DFT results

1. trigonal KAgTiF6 (P312): r²SCAN shifted to the HSE06 gap refractive index at long wavelengths 1.50, electronic permittivity 2.26, refractive index at 589 nm 1.52, birefringence at long wavelengths 0.035, birefringence at 589 nm 0.040, Abbe number 43
2. monoclinic TlHfS2Cl (P21/m): r²SCAN+rVV10 shifted to the HSE06 gap refractive index at long wavelengths 2.51, electronic permittivity 6.32, refractive index at 589 nm 2.74, birefringence at long wavelengths 0.224, birefringence at 589 nm 0.359, onset of direct absorption at 1 per μm 2.59 eV
3. tetragonal BaCuPS4 (I-4): r²SCAN+rVV10 shifted to the HSE06 gap refractive index at long wavelengths 2.28, electronic permittivity 5.18, refractive index at 589 nm 2.40, birefringence at long wavelengths 0.204, birefringence at 589 nm 0.231, Abbe number 13
4. CaTeO4 (P21/c): r²SCAN shifted to the HSE06 gap refractive index at long wavelengths 1.89, electronic permittivity 3.58, refractive index at 589 nm 1.93, birefringence at long wavelengths 0.063, birefringence at 589 nm 0.061, Abbe number 33
5. monoclinic Mn2TiS4 (C2/m): r²SCAN shifted to the HSE06 gap refractive index at long wavelengths 4.25, electronic permittivity 18.0, refractive index at 589 nm 2.61, birefringence at long wavelengths 0.371, birefringence at 589 nm 0.919, onset of direct absorption at 1 per μm 0.73 eV
6. triclinic Ca2NbVO6 (P-1): r²SCAN+U shifted to the HSE06 gap refractive index at long wavelengths 2.20, electronic permittivity 4.83, refractive index at 589 nm 2.30, birefringence at long wavelengths 0.036, birefringence at 589 nm 0.052, onset of direct absorption at 1 per μm 2.99 eV
7. Mg3WN4 (Pmn21): r²SCAN shifted to the HSE06 gap refractive index at long wavelengths 2.19, electronic permittivity 4.78, refractive index at 589 nm 2.25, birefringence at long wavelengths 0.031, birefringence at 589 nm 0.035, Abbe number 25
8. monoclinic K3TiS3 (C2/m): r²SCAN+rVV10 shifted to the HSE06 gap refractive index at long wavelengths 2.02, electronic permittivity 4.09, refractive index at 589 nm 2.14, birefringence at long wavelengths 0.206, birefringence at 589 nm 0.329, onset of direct absorption at 1 per μm 1.77 eV
9. Mo2TeS3 (P3m1): r²SCAN+rVV10 shifted to the HSE06 gap refractive index at long wavelengths 3.71, electronic permittivity 13.8, refractive index at 589 nm 5.19, birefringence at long wavelengths 0.873, birefringence at 589 nm 2.234, onset of direct absorption at 1 per μm 1.71 eV
10. monoclinic Sr2B5O9(OH) (P21/c): r²SCAN shifted to the HSE06 gap refractive index at long wavelengths 1.61, electronic permittivity 2.59, refractive index at 589 nm 1.62, birefringence at long wavelengths 0.044, birefringence at 589 nm 0.046, Abbe number 81
11. tetragonal LiCuInF6 (P42nm): r²SCAN shifted to the HSE06 gap refractive index at long wavelengths 1.47, electronic permittivity 2.16, refractive index at 589 nm 1.48, birefringence at long wavelengths 0.006, birefringence at 589 nm 0.006, Abbe number 85
12. Cu3Fe4(PO4)6 (P-1): r²SCAN+U shifted to the HSE06 gap refractive index at long wavelengths 1.81, electronic permittivity 3.26, refractive index at 589 nm 1.84, birefringence at long wavelengths 0.084, birefringence at 589 nm 0.098, Abbe number 29